## WGa2N4 (I-42d, #122)
PET-MAD, harmonic, on a structure that the potential relaxed and DFT didn't results
lowest optical phonon at Γ (negative if imaginary) by a learned potential: 118 cm⁻¹
highest phonon at Γ without the LO shift by a learned potential: 945 cm⁻¹
lowest phonon among the waves that double the cell (negative if imaginary) by a learned potential: 73 cm⁻¹
most imaginary phonon (negative, or 0 if there is none) by a learned potential: 0 cm⁻¹
top of the phonon spectrum by a learned potential: 945 cm⁻¹
mean phonon frequency by a learned potential: 425 cm⁻¹

## Nb2La3Ge2 (P4/nmm, #129)
PET-OMat, harmonic, on a structure that the potential relaxed and DFT didn't results
lowest optical phonon at Γ (negative if imaginary) by a learned potential: 20 cm⁻¹
highest phonon at Γ without the LO shift by a learned potential: 232 cm⁻¹
lowest phonon among the waves that double the cell (negative if imaginary) by a learned potential: -32 cm⁻¹
most imaginary phonon (negative, or 0 if there is none) by a learned potential: -32 cm⁻¹
top of the phonon spectrum by a learned potential: 232 cm⁻¹

## WSc2O5 (P21/c, #14)
PET-MAD, harmonic, on a structure that the potential relaxed and DFT didn't results
lowest optical phonon at Γ (negative if imaginary) by a learned potential: 49 cm⁻¹
highest phonon at Γ without the LO shift by a learned potential: 704 cm⁻¹
lowest phonon among the waves that double the cell (negative if imaginary) by a learned potential: 22 cm⁻¹
most imaginary phonon (negative, or 0 if there is none) by a learned potential: 0 cm⁻¹
top of the phonon spectrum by a learned potential: 724 cm⁻¹
mean phonon frequency by a learned potential: 369 cm⁻¹

## InAg2Ge (P21/m, #11)
PET-MAD, harmonic, on a structure that the potential relaxed and DFT didn't results
lowest optical phonon at Γ (negative if imaginary) by a learned potential: 9 cm⁻¹
highest phonon at Γ without the LO shift by a learned potential: 288 cm⁻¹
lowest phonon among the waves that double the cell (negative if imaginary) by a learned potential: 4 cm⁻¹
most imaginary phonon (negative, or 0 if there is none) by a learned potential: 0 cm⁻¹
top of the phonon spectrum by a learned potential: 288 cm⁻¹
mean phonon frequency by a learned potential: 115 cm⁻¹

## Cu2Se3 (P2/m, #10)
PET-MAD, harmonic, on a structure that the potential relaxed and DFT didn't results
lowest optical phonon at Γ (negative if imaginary) by a learned potential: 21 cm⁻¹
highest phonon at Γ without the LO shift by a learned potential: 271 cm⁻¹
lowest phonon among the waves that double the cell (negative if imaginary) by a learned potential: 13 cm⁻¹
most imaginary phonon (negative, or 0 if there is none) by a learned potential: 0 cm⁻¹
top of the phonon spectrum by a learned potential: 271 cm⁻¹
mean phonon frequency by a learned potential: 142 cm⁻¹

## SrGeO2 (Pbcm)
PET-MAD, harmonic, on a structure that the potential relaxed and DFT didn't results
lowest optical phonon at Γ (negative if imaginary) by a learned potential: 32 cm⁻¹
highest phonon at Γ without the LO shift by a learned potential: 682 cm⁻¹
lowest phonon among the waves that double the cell (negative if imaginary) by a learned potential: 28 cm⁻¹
most imaginary phonon (negative, or 0 if there is none) by a learned potential: 0 cm⁻¹
top of the phonon spectrum by a learned potential: 687 cm⁻¹
mean phonon frequency by a learned potential: 277 cm⁻¹

## In2NiCaO5 (C2/m, #12)
PET-OMat, harmonic, on a structure that the potential relaxed and DFT didn't results
lowest optical phonon at Γ (negative if imaginary) by a learned potential: 51 cm⁻¹
highest phonon at Γ without the LO shift by a learned potential: 594 cm⁻¹
lowest phonon among the waves that double the cell (negative if imaginary) by a learned potential: 32 cm⁻¹
most imaginary phonon (negative, or 0 if there is none) by a learned potential: 0 cm⁻¹
top of the phonon spectrum by a learned potential: 594 cm⁻¹
mean phonon frequency by a learned potential: 291 cm⁻¹

## Ba3LaCuAs4 (Pm)
PET-MAD, harmonic, on a structure that the potential relaxed and DFT didn't results
lowest optical phonon at Γ (negative if imaginary) by a learned potential: -35 cm⁻¹
highest phonon at Γ without the LO shift by a learned potential: 255 cm⁻¹
lowest phonon among the waves that double the cell (negative if imaginary) by a learned potential: -35 cm⁻¹
most imaginary phonon (negative, or 0 if there is none) by a learned potential: -35 cm⁻¹
top of the phonon spectrum by a learned potential: 257 cm⁻¹

## HfCa4As4 (P-43n, #218)
PET-MAD, harmonic, on a structure that the potential relaxed and DFT didn't results
lowest optical phonon at Γ (negative if imaginary) by a learned potential: 50 cm⁻¹
highest phonon at Γ without the LO shift by a learned potential: 265 cm⁻¹
lowest phonon among the waves that double the cell (negative if imaginary) by a learned potential: 42 cm⁻¹
most imaginary phonon (negative, or 0 if there is none) by a learned potential: 0 cm⁻¹
top of the phonon spectrum by a learned potential: 272 cm⁻¹
mean phonon frequency by a learned potential: 145 cm⁻¹

## IrMg2O4 (C2/m, #12)
PET-OMat, harmonic, on a structure that the potential relaxed and DFT didn't results
lowest optical phonon at Γ (negative if imaginary) by a learned potential: 21 cm⁻¹
highest phonon at Γ without the LO shift by a learned potential: 743 cm⁻¹
lowest phonon among the waves that double the cell (negative if imaginary) by a learned potential: 8 cm⁻¹
most imaginary phonon (negative, or 0 if there is none) by a learned potential: 0 cm⁻¹
top of the phonon spectrum by a learned potential: 743 cm⁻¹
mean phonon frequency by a learned potential: 383 cm⁻¹

## WNbGaO6 (P-1, #2)
PET-MAD, harmonic, on a structure that the potential relaxed and DFT didn't results
lowest optical phonon at Γ (negative if imaginary) by a learned potential: 58 cm⁻¹
highest phonon at Γ without the LO shift by a learned potential: 846 cm⁻¹
lowest phonon among the waves that double the cell (negative if imaginary) by a learned potential: 43 cm⁻¹
most imaginary phonon (negative, or 0 if there is none) by a learned potential: 0 cm⁻¹
top of the phonon spectrum by a learned potential: 847 cm⁻¹
mean phonon frequency by a learned potential: 377 cm⁻¹

## Ni2MoSi2 (P21/c, #14)
PET-MAD, harmonic, on a structure that the potential relaxed and DFT didn't results
lowest optical phonon at Γ (negative if imaginary) by a learned potential: 103 cm⁻¹
highest phonon at Γ without the LO shift by a learned potential: 458 cm⁻¹
lowest phonon among the waves that double the cell (negative if imaginary) by a learned potential: 63 cm⁻¹
most imaginary phonon (negative, or 0 if there is none) by a learned potential: 0 cm⁻¹
top of the phonon spectrum by a learned potential: 459 cm⁻¹
mean phonon frequency by a learned potential: 250 cm⁻¹

## TiGa2S5 (P21/m, #11)
PET-MAD, harmonic, on a structure that the potential relaxed and DFT didn't results
lowest optical phonon at Γ (negative if imaginary) by a learned potential: 6 cm⁻¹
highest phonon at Γ without the LO shift by a learned potential: 434 cm⁻¹
lowest phonon among the waves that double the cell (negative if imaginary) by a learned potential: -12 cm⁻¹
most imaginary phonon (negative, or 0 if there is none) by a learned potential: -12 cm⁻¹
top of the phonon spectrum by a learned potential: 434 cm⁻¹

## Ba2SnO3 (P21/c)
PET-MAD, harmonic, on a structure that the potential relaxed and DFT didn't results
lowest optical phonon at Γ (negative if imaginary) by a learned potential: 39 cm⁻¹
highest phonon at Γ without the LO shift by a learned potential: 602 cm⁻¹
lowest phonon among the waves that double the cell (negative if imaginary) by a learned potential: 29 cm⁻¹
most imaginary phonon (negative, or 0 if there is none) by a learned potential: 0 cm⁻¹
top of the phonon spectrum by a learned potential: 606 cm⁻¹
mean phonon frequency by a learned potential: 214 cm⁻¹

## Cu3BaSbO5 (P2/m, #10)
PET-MAD, harmonic, on a structure that the potential relaxed and DFT didn't results
lowest optical phonon at Γ (negative if imaginary) by a learned potential: 24 cm⁻¹
highest phonon at Γ without the LO shift by a learned potential: 727 cm⁻¹
lowest phonon among the waves that double the cell (negative if imaginary) by a learned potential: -32 cm⁻¹
most imaginary phonon (negative, or 0 if there is none) by a learned potential: -32 cm⁻¹
top of the phonon spectrum by a learned potential: 783 cm⁻¹

## IrSnTeSe6 (P-31c, #163)
PET-MAD, harmonic, on a structure that the potential relaxed and DFT didn't results
lowest optical phonon at Γ (negative if imaginary) by a learned potential: 22 cm⁻¹
highest phonon at Γ without the LO shift by a learned potential: 210 cm⁻¹
lowest phonon among the waves that double the cell (negative if imaginary) by a learned potential: 16 cm⁻¹
most imaginary phonon (negative, or 0 if there is none) by a learned potential: 0 cm⁻¹
top of the phonon spectrum by a learned potential: 210 cm⁻¹
mean phonon frequency by a learned potential: 132 cm⁻¹

## Ni2YLaTe5 (P1, #1)
PET-MAD, harmonic, on a structure that the potential relaxed and DFT didn't results
lowest optical phonon at Γ (negative if imaginary) by a learned potential: 6 cm⁻¹
highest phonon at Γ without the LO shift by a learned potential: 252 cm⁻¹
lowest phonon among the waves that double the cell (negative if imaginary) by a learned potential: 3 cm⁻¹
top of the phonon spectrum by a learned potential: 254 cm⁻¹

## MoPNSe3 (C2/m)
PET-MAD, harmonic, on a structure that the potential relaxed and DFT didn't results
lowest optical phonon at Γ (negative if imaginary) by a learned potential: 3 cm⁻¹
highest phonon at Γ without the LO shift by a learned potential: 1507 cm⁻¹
lowest phonon among the waves that double the cell (negative if imaginary) by a learned potential: 2 cm⁻¹
most imaginary phonon (negative, or 0 if there is none) by a learned potential: 0 cm⁻¹
top of the phonon spectrum by a learned potential: 1507 cm⁻¹
mean phonon frequency by a learned potential: 296 cm⁻¹

## SrAu4S3 (R-3c)
PET-MAD, harmonic, on a structure that the potential relaxed and DFT didn't results
lowest optical phonon at Γ (negative if imaginary) by a learned potential: 18 cm⁻¹
highest phonon at Γ without the LO shift by a learned potential: 359 cm⁻¹
lowest phonon among the waves that double the cell (negative if imaginary) by a learned potential: 24 cm⁻¹
most imaginary phonon (negative, or 0 if there is none) by a learned potential: 0 cm⁻¹
top of the phonon spectrum by a learned potential: 363 cm⁻¹
mean phonon frequency by a learned potential: 155 cm⁻¹

## ZrAlScSe5 (Pm, #6)
a learned potential, harmonic, on a structure that the potential relaxed and DFT didn't results
lowest optical phonon at Γ (negative if imaginary) by a learned potential: 16 cm⁻¹
highest phonon at Γ without the LO shift by a learned potential: 414 cm⁻¹
lowest phonon among the waves that double the cell (negative if imaginary) by a learned potential: 9 cm⁻¹
most imaginary phonon (negative, or 0 if there is none) by a learned potential: 0 cm⁻¹
top of the phonon spectrum by a learned potential: 432 cm⁻¹
mean phonon frequency by a learned potential: 176 cm⁻¹

## SnCoY2O6 (Pmc21, #26)
PET-OMat, harmonic, on a structure that the potential relaxed and DFT didn't results
lowest optical phonon at Γ (negative if imaginary) by a learned potential: 79 cm⁻¹
highest phonon at Γ without the LO shift by a learned potential: 666 cm⁻¹
lowest phonon among the waves that double the cell (negative if imaginary) by a learned potential: 46 cm⁻¹
most imaginary phonon (negative, or 0 if there is none) by a learned potential: 0 cm⁻¹
top of the phonon spectrum by a learned potential: 666 cm⁻¹
mean phonon frequency by a learned potential: 310 cm⁻¹

## CoSrO2F (P21, #4)
PET-MAD, harmonic, on a structure that the potential relaxed and DFT didn't results
lowest optical phonon at Γ (negative if imaginary) by a learned potential: 43 cm⁻¹
highest phonon at Γ without the LO shift by a learned potential: 652 cm⁻¹
lowest phonon among the waves that double the cell (negative if imaginary) by a learned potential: -23 cm⁻¹
most imaginary phonon (negative, or 0 if there is none) by a learned potential: -23 cm⁻¹
top of the phonon spectrum by a learned potential: 671 cm⁻¹

## ZnCoB (P21/m, #11)
PET-MAD, harmonic, on a structure that the potential relaxed and DFT didn't results
lowest optical phonon at Γ (negative if imaginary) by a learned potential: 11 cm⁻¹
highest phonon at Γ without the LO shift by a learned potential: 755 cm⁻¹
lowest phonon among the waves that double the cell (negative if imaginary) by a learned potential: -8 cm⁻¹
top of the phonon spectrum by a learned potential: 775 cm⁻¹

## Ba2CuSe3 (P4/nmm)
PET-MAD, harmonic, on a structure that the potential relaxed and DFT didn't results
lowest optical phonon at Γ (negative if imaginary) by a learned potential: 30 cm⁻¹
highest phonon at Γ without the LO shift by a learned potential: 215 cm⁻¹
lowest phonon among the waves that double the cell (negative if imaginary) by a learned potential: 15 cm⁻¹
most imaginary phonon (negative, or 0 if there is none) by a learned potential: 0 cm⁻¹
top of the phonon spectrum by a learned potential: 215 cm⁻¹
mean phonon frequency by a learned potential: 101 cm⁻¹

## MgGeBi2 (P3m1, #156)
PET-MAD, harmonic, on a structure that the potential relaxed and DFT didn't results
lowest optical phonon at Γ (negative if imaginary) by a learned potential: -7 cm⁻¹
highest phonon at Γ without the LO shift by a learned potential: 293 cm⁻¹
lowest phonon among the waves that double the cell (negative if imaginary) by a learned potential: -7 cm⁻¹
top of the phonon spectrum by a learned potential: 345 cm⁻¹

## TiAsO3 (C2, #5)
PET-MAD, harmonic, on a structure that the potential relaxed and DFT didn't results
lowest optical phonon at Γ (negative if imaginary) by a learned potential: 7 cm⁻¹
highest phonon at Γ without the LO shift by a learned potential: 864 cm⁻¹
lowest phonon among the waves that double the cell (negative if imaginary) by a learned potential: -23 cm⁻¹
most imaginary phonon (negative, or 0 if there is none) by a learned potential: -23 cm⁻¹
top of the phonon spectrum by a learned potential: 864 cm⁻¹

## Au3YO6 (Pmmn, #59)
PET-MAD, harmonic, on a structure that the potential relaxed and DFT didn't results
lowest optical phonon at Γ (negative if imaginary) by a learned potential: 38 cm⁻¹
highest phonon at Γ without the LO shift by a learned potential: 693 cm⁻¹
lowest phonon among the waves that double the cell (negative if imaginary) by a learned potential: 23 cm⁻¹
most imaginary phonon (negative, or 0 if there is none) by a learned potential: 0 cm⁻¹
top of the phonon spectrum by a learned potential: 695 cm⁻¹
mean phonon frequency by a learned potential: 343 cm⁻¹

## Ti5Si2O (C2/m, #12)
PET-MAD, harmonic, on a structure that the potential relaxed and DFT didn't results
lowest optical phonon at Γ (negative if imaginary) by a learned potential: 177 cm⁻¹
highest phonon at Γ without the LO shift by a learned potential: 463 cm⁻¹
lowest phonon among the waves that double the cell (negative if imaginary) by a learned potential: 102 cm⁻¹
most imaginary phonon (negative, or 0 if there is none) by a learned potential: 0 cm⁻¹
top of the phonon spectrum by a learned potential: 463 cm⁻¹
mean phonon frequency by a learned potential: 281 cm⁻¹

## Sn2Ga2Ti (Immm, #71)
PET-MAD, harmonic, on a structure that the potential relaxed and DFT didn't results
lowest optical phonon at Γ (negative if imaginary) by a learned potential: 6 cm⁻¹
highest phonon at Γ without the LO shift by a learned potential: 270 cm⁻¹
lowest phonon among the waves that double the cell (negative if imaginary) by a learned potential: 3 cm⁻¹
most imaginary phonon (negative, or 0 if there is none) by a learned potential: 0 cm⁻¹
top of the phonon spectrum by a learned potential: 274 cm⁻¹
mean phonon frequency by a learned potential: 137 cm⁻¹

## Ag2InSbO6 (Pnnn)
PET-OMat, harmonic, on a structure that the potential relaxed and DFT didn't results
lowest optical phonon at Γ (negative if imaginary) by a learned potential: 53 cm⁻¹
highest phonon at Γ without the LO shift by a learned potential: 629 cm⁻¹
lowest phonon among the waves that double the cell (negative if imaginary) by a learned potential: 48 cm⁻¹
most imaginary phonon (negative, or 0 if there is none) by a learned potential: 0 cm⁻¹
top of the phonon spectrum by a learned potential: 629 cm⁻¹
mean phonon frequency by a learned potential: 285 cm⁻¹

## CuScO (P3)
PET-MAD, harmonic, on a structure that the potential relaxed and DFT didn't results
lowest optical phonon at Γ (negative if imaginary) by a learned potential: 13 cm⁻¹
highest phonon at Γ without the LO shift by a learned potential: 712 cm⁻¹
lowest phonon among the waves that double the cell (negative if imaginary) by a learned potential: 7 cm⁻¹
most imaginary phonon (negative, or 0 if there is none) by a learned potential: 0 cm⁻¹
top of the phonon spectrum by a learned potential: 712 cm⁻¹
mean phonon frequency by a learned potential: 270 cm⁻¹

## SrLaCuN2 (I4mm)
PET-MAD, harmonic, on a structure that the potential relaxed and DFT didn't results
lowest optical phonon at Γ (negative if imaginary) by a learned potential: 103 cm⁻¹
highest phonon at Γ without the LO shift by a learned potential: 622 cm⁻¹
lowest phonon among the waves that double the cell (negative if imaginary) by a learned potential: 42 cm⁻¹
most imaginary phonon (negative, or 0 if there is none) by a learned potential: 0 cm⁻¹
top of the phonon spectrum by a learned potential: 648 cm⁻¹
mean phonon frequency by a learned potential: 238 cm⁻¹